DFT results

α-Al₂O₃(0001) bearing 15.3 bridging OH per nm² (hydroxylated), reaction O-H* + TiCp(NMe2)3 → O-Ti(C5H5)(NMe2)2* + HNMe2 (first ligand exchange), simulation cell of area 1.37 nm² / transition-state theory on HSE06-D3(BJ)//r2SCAN+rVV10 (remark: r2SCAN+rVV10 missed its lab check on barriers; a lower path may exist) / log10 surface reaction rate constant (s⁻¹, from the adsorbed state, 100 °C): -7.1 / log10 surface reaction rate constant (s⁻¹, from the adsorbed state, 200 °C): -2.9 / log10 surface reaction rate constant (s⁻¹, from the adsorbed state, 300 °C): -0.2 / log10 surface reaction rate constant (s⁻¹, from the adsorbed state, 400 °C): 1.7
the reaction SiBrI2* → SiBrI* + I* on Mo/Si-terminated tetragonal MoSi2(110) / RPBE//rev-vdW-DF2 (remark: further bonds break past the saddle) / activation barrier relative to the adsorbed reactant: 0.12 eV
GaSe-type Ga₂SSe bilayer in AbbA BccB stacking with the layers facing each other through their S planes, each layer S-Ga-Ga-Se from the interface outward, stacking written from the bottom layer up, anion sites capitalized / rev-vdW-DF2 with spin-orbit coupling (remark: not checked against measurements) / E_VBM − E_vac (top-side vacuum, k at 0.14 of Γ→K): -5.758 eV / proportion of the valence-band-edge state localised in layer 1 from the bottom: 50 % / proportion of the valence-band-edge state localised in layer 2 from the bottom: 50 % / conduction band minimum at Γ relative to the top vacuum level: -4.108 eV / fraction of the CBM state localized on layer 1 from the bottom: 49 % / fraction of the CBM state localized on layer 2 from the bottom: 51 %
Si vacancy near the Si₄O₅N₂/Si(001) interface, 7.7 Å from interface 1 into the Si, bonded to 4 Si atoms / TASK (remark: one site in one model; a broken-symmetry spin state; the same calculation in HSE06 missed its lab check) / disproportionation energy U_eff for 2 D^q → D^(q+1) + D^(q−1), q = -1: 0.35 eV
NH₂* + O* → NH* + OH* on RuAl(110) (Al/Ru termination) / harmonic transition-state theory on RPBE//rev-vdW-DF2 / log10 of the forward rate constant in s⁻¹ at 200 °C, per site at unit coverages: 3.5 / log10 of the forward rate constant in s⁻¹ at 300 °C, per site at unit coverages: 5.1 / log10 of the forward rate constant in s⁻¹ at 400 °C, per site at unit coverages: 6.3 / log10(k_rev/s⁻¹) at 300 °C, per site at unit coverages: 5.5
clean anatase TiO₂(101), surface O atom (bonded to 2 Ti, and to Si of the adsorbate; 0.1 Å above the adsorbate-free surface's top heavy atom) beside reacted SiH2Cl2 (split into ClH2Si (on O and Ti) and Cl (on Ti)), areal coverage of 0.86 per square nanometer / r2SCAN+rVV10 (remark: other products may be lower) / smallest bonded O–Ti distance: 2.00 Å / length of the longest oxygen–titanium bond: 2.11 Å / surface–adsorbate O–Si bond length: 1.64 Å
amorphous In-Ga oxide (In:Ga = 1:2), O atom (neighbours Ga at 1.91 Å (which has 6 O), In at 2.09 Å (5 O), In at 2.23 Å (6 O)), defect-free, quenched sample 7, 1 eV broadening, energy scale calibrated to ZnO's measured peak / LAK with a full core hole on r2SCAN geometries (remark: such values missed their lab check; a learned potential made the glass) / O K-edge absorption onset at a cross section of 0.25 Mb: 531.47 eV / O K-edge absorption centroid position in the 528–548 eV window: 538.79 eV / photon energy of the 1st of 3 absorption maxima at the oxygen K edge: 534.5 eV / O K-edge NEXAFS peak energy (2nd peak out of 3): 540.6 eV / position of the 3rd of 3 oxygen K-edge X-ray absorption peaks: 546.4 eV
2H-aluminum nitride, hafnium–hafnium defect pair (Hf(Al)–Hf(Al)), charge +1, spin 1/2, about Cs symmetry, nucleus: N with 3 Al at 1.88 to 1.89 Å and 1 Hf at 2.08 Å, 2.08 Å from the atom with the most spin, mean of 2 alike / r2SCAN on HSE06 geometries / quadrupolar coupling constant C_Q for nitrogen-14: -0.93 MHz / spin density integrated over the atom's Voronoi cell: 0.033 electrons
A-lanthanum oxide, interstitial bromine atom, most stable configuration on the diffusion path / r²SCAN (remark: not checked against measurements) / lowest of the three principal elastic dipole components, charge +1, Fermi level pinned to the VBM (positive = lattice dilation): 22.5 eV / P_2 (principal elastic dipole components ordered P_1 ≤ P_2 ≤ P_3, positive = expansive), q = +1, E_F = E_VBM: 26.1 eV / highest elastic dipole principal value for the defect with charge +1, Fermi level at the top of the valence band (expansion positive): 31.3 eV
hafnium nitride (No. 225), rhodium diffusion via vacancies, occupying the N lattice site, associated with a missing N atom / optB86b-vdW on r2SCAN geometries (remark: not checked against measurements) / solute–vacancy binding energy (positive = attractive): 0.03 eV
reaction Ni(CH2CHCH2)(Cp)* → Ni(cyclo[CCHCHCHCH])(CH2CHCH2)* + H* on Ni/Si-terminated NiSi(010) (axes b < a < c) / rev-vdW-DF2 (remark: this method puts whole depositions too far uphill; an adsorbate's ring lies on the surface, and has nearly left its metal) / surface reaction energy ΔE, each adsorbate in its own cell: -0.65 eV
amorphous Si2N2O with 1.7 NH2, 3.4 OH and 3.4 NH per nm², etch step (*NH)2(*O)SiF + HCl(g) → (*NH)2SiClF + *OH (HCl breaking the Si-O back bond), at the Si that starts bonded to F at 1.59, O at 1.64, N at 1.69 and N at 1.71 Å, whose 1.64 Å bond breaks, 1.18 nm² cell / transition-state theory on r2SCAN+rVV10 (remark: this method missed its lab check on barriers; a higher saddle may lie on the way; a proton is already shared or passed in the adsorbed state; its edge-sharing tetrahedra may be unusually reactive; one patch of a glass that a learned potential made; one site of one small amorphous model; the surface is metastable, as it has a lower form) / log10 of the elementary-step rate constant in s⁻¹ from the adsorbed state at T = 25 °C: -19.3 / log10 of the elementary-step rate constant in s⁻¹ from the adsorbed state at T = 250 °C: -5.4 / log10 of the elementary-step rate constant in s⁻¹ from the adsorbed state at T = 600 °C: 2.1